Simulation summary

With PBEsol, we obtain for the neutral C_i defect in triclinic Al11Re4 [P-1] (30-atom cell) a density of electronic states g(E) within roughly 0.4 eV on either side of the Fermi level of 0.290 states/eV per atom. Calculations on hexagonal RuSrGe3 [P63/mmc] with r2SCAN (remark: doubtful) yield a density of electronic states g(E) within roughly 0.2 eV on either side of the Fermi level of 0.322 states/eV per atom. With HSE06, we obtain for monoclinic CdZn5S5Se [P2] a Voigt–Reuss–Hill shear modulus of 30.16 GPa, an E_VRH of 79.06 GPa, a mixing energy relative to Zn6S5Se and Cd6S5Se in the C222 structure of 8.665 meV per atom, a Hill-averaged Poisson ratio of 0.311, a polycrystalline longitudinal sound velocity of 4.995 km/s and a polycrystalline transverse sound velocity of 2.617 km/s. With r2SCAN+D3(BJ), we obtain for a free-standing 2D crystal of monoclinic MoNb2Te6 [C2/m] (2 layers) a calculated band gap of 0.00 eV. With r2SCAN, we obtain for the neutral Nb_Al defect (next to 8 Al, 3 Nb and 1 W) in orthorhombic Al12WNb2Ti [Cmm2] (48-atom cell) an average outward relaxation of the first-neighbor shell around the defect of 0.027 Å and a largest displacement of a host atom of 0.087 Å. With HSE06+D3, we obtain for a free-standing 2D crystal of monoclinic ordered GaSe0.5S0.5 [Cm] (1 layer) (remark: doubtful) an ionization potential of 6.48 eV. Calculations on a (001) film of HfIn2 (about 13 Å thick, with Ga for the outermost In) with r2SCAN yield a calculated band gap of 0.00 eV. Calculations on a neutral Pd vacancy (site 1 of 3) in La2Pd4GaAl3 [C222] (30-atom cell) with PBEsol yield a density of electronic states g(E) within roughly 0.4 eV on either side of the Fermi level of 0.614 states/eV per atom.